First-principles data

HgPd2Pt8Zn (No. 139) was studied in DFT (PBEsol), where its volume equals 15.1 Å^3/atom.
Within DFT-LDA, Mg4Se3Te (No. 8) ([010] axis strained uniaxially by -0.5%) is found to have a volume of 27.6 Å^3/atom.
AgLiO4Sr2 (No. 123) was studied in MACE-MPA-0+D3(BJ) (machine-learned potential), where its elastic modulus C44 equals 34.30 GPa, its VRH Poisson's ratio equals 0.258, its polycrystalline longitudinal sound velocity equals 5.404 km/s, its polycrystalline transverse sound velocity equals 3.085 km/s and its Debye temperature from elastic constants equals 423.0 K.
AsMg4P2Rb (No. 123) was studied in HSE06 hybrid DFT, where its lattice constant a equals 4.392 Å, its cell length c equals 10.45 Å, its mass per unit volume equals 2.632 g cm⁻³, its average distance from each atom to its closest neighbor equals 2.724 Å, its shortest As nearest-neighbour distance equals 2.771 Å and its maximum first-shell As–neighbour separation r_max equals 2.771 Å.
Li2Sc3Zn (No. 123) was studied in DFT (PBEsol), where its N(E) within ~0.2 eV of E_F equals 1.269 states/eV per atom, its G_VRH equals 24.73 GPa, its E_VRH equals 62.98 GPa, its elastic modulus C11 equals 70.29 GPa, its elastic modulus C12 equals 41.97 GPa and its elastic modulus C13 equals 35.45 GPa.
Within HISS, Au2Ti (No. 139) is found to have a N(E) within ~0.2 eV of E_F of 0.237 states/eV per atom, a spin polarization ratio near the Fermi energy of 1.21 % and a highest spin magnetic moment among all atomic sites of 0.956 μ_B.
Within PET-OMat-S (machine-learned potential), MgTi2Zr3 (No. 123) is found to have a bulk modulus B_0 of 71 GPa.
Within MACE-MPA-0 (machine-learned potential), MoTi (No. 67) is found to have a volume of 16.2 Å^3/atom.
Sn5GeSi3C (Cm) was studied in r2SCAN meta-GGA, where its mean nearest-neighbour (NN) distance of silicon for a coordination number of 4 equals 2.564 Å and its mean nearest-neighbour (NN) distance of carbon for a coordination number of 4 equals 2.297 Å.
Cd2SeTe (Pmmn) was studied in r2SCAN meta-GGA, where its N(E) within ~0.2 eV of E_F equals 0.209 states/eV per atom.
CrB-type BV was studied in DFT-LDA, where its calculated band gap E_g equals 0.00 eV. Experiment gives BV (Cmcm) a band gap of 0 eV (metallic, no gap).
AlKO2 (No. 5) was studied in r2SCAN meta-GGA, where its calculated band gap E_g equals 4.09 eV.